| Compound | Symmetry | Functional | Remark | Enthalpy of mixing ΔH_mix from the R-3c end members YAlO3 and YGaO3 [meV atom⁻¹] |
|---|---|---|---|---|
| ordered YAl0.5Ga0.5O3 | #148 | WC | doubtful: it includes the strain energy of another functional's geometry | 4.642 |